Simulation summary

When Ba2CuTaTe5 [P-1] is calculated with r2SCAN meta-GGA, the volume is 34.8 Å³/atom.
When ordered Ba₀.₅Ca₀.₅ZrO₃ [R3, #146] is calculated with r2SCAN meta-GGA, the heat of formation is -3.55 eV/atom.
When TiCoO₃F [Cc, #9] is calculated with r2SCAN+U, the net spin moment is 0.00 μ_B/atom.
We ran r2SCAN meta-GGA on the (201) face of Ga₂InMnTi₄ [P4/mmm, #123] and found that its surface energy is 1.47 J m⁻².
When TaCoB2 [Pnma] is calculated with r2SCAN meta-GGA, the crystallographic density Dx is 11.56 g/cc, the formation energy ΔEcp relative to the most competing phases is 18 meV/atom, the E_coh per atom is 6.88 eV/atom and the electronic DOS g(EF) is 0.33 per eV per atom.
When Cu₂Mn₃Ca [P6/mmm, #191] is calculated with r2SCAN meta-GGA, the maximum magnetic moment on an individual atom is 4.00 μB, the saturation magnetization is 0.40 T, the spin polarization ratio at the Fermi energy (absolute value) is 5 % and the E(lowest non-FM order) − E(FM) is -89 meV per magnetic atom.
When AuMnSi₂ [P4/mmm, #123] is calculated with r2SCAN meta-GGA, the heat of formation is -0.12 eV/atom.
When PdCo₂S₄ [Imma, #74] is calculated with r2SCAN meta-GGA, the compression modulus is 99 GPa.
We ran r2SCAN+U on Mg2V2(PO4)2(OH)F [P-1] and found that its maximum magnetic moment on an individual atom is 2.21 μB, its saturation magnetization is 0.00 T and its E(lowest non-FM order) − E(FM) is -79.3 meV per magnetic atom.
We ran r2SCAN meta-GGA on CuNi₄Li₁₂NaN₆ [P3̄m1, #164] and found that its heat of formation is -0.37 eV/atom.
When Ba₂AsN₃ [Cmcm, #63] is calculated with r2SCAN meta-GGA, the net spin moment is 0.00 μ_B/atom.
We ran the RPA on formation and cohesion (on r2SCAN's orbitals) on InCu₄Y [P6₃mc, #186] (remark: from fcc In) and found that its RPA energy of formation ΔEf is -0.31 eV/atom.